Crystal	Space group	System	Functional	Remark	Result
rhombohedral Ni4Ga3Ge	R3, No. 146	-	r2SCAN-L	-	density of electronic states g(E) within roughly 0.4 eV on either side of the Fermi level 0.288 states/eV per atom
monoclinic Al2Te2ClI	Cm, No. 8	point defect Hg_Al (next to 1 Cl), sublattice concentration 1/12	DFT (LDA)	-	cell spin magnetic moment 0.933 μ_B; largest single-site spin moment (m_max) 0.253 μ_B
MgHf2S4	C2/m	(001) surface, 16.4 Å film	DFT-r2SCAN	-	γ_surf 1.69 J/m²
Zr3GeO8	I-42m	Li substituting for Ge, 1 in 4	DFT-r2SCAN	-	substitutional energy 7.18 eV
orthorhombic La3InGe	Fmmm, No. 69	-	DFT-r2SCAN	-	ΔE_f -0.70 eV atom⁻¹
In3Ga2As2Sb3	R3m	(11-20) surface, 4.4 Å film	DFT-HSE06	-	ionization energy 5.32 eV
L21 NbRu2Al	-	point defect Ga_Al, sublattice concentration 1/8	rVV10	doubtful: it includes the strain energy of another functional's geometry	substitutional energy 0.71 eV
MoSi2-type Au2Al	-	point defect Cu_Al, sublattice concentration 1/9	DFT-r2SCAN	doubtful	unit-cell edge length c 9.040 Å
Mg2Ag3In	P-3m1	(10-10) surface, 16.2 Å film	rVV10	-	density of electronic states g(E) within roughly 0.2 eV on either side of the Fermi level 0.317 states/eV per atom
CaZnGe	P63/mmc	(11-20) surface, 8.5 Å film	DFT-HSE06	doubtful: it includes the strain energy of another functional's geometry	γ_surf 1.06 J/m²
tetragonal Pt3Al	P4/mbm, No. 127	point defect Ta_Pt (site 3 of 3), sublattice concentration 1/24	DFT-r2SCAN	-	lattice parameter along the a axis 5.459 Å; unit-cell edge length c 7.994 Å; change in average atomic volume 0.969 %
Al2B5N7	Cm	neutral B vacancy (site 2 of 3), 42-atom cell	HSE12	doubtful	calculated width of the largest electronic gap close to E_F 2.097 eV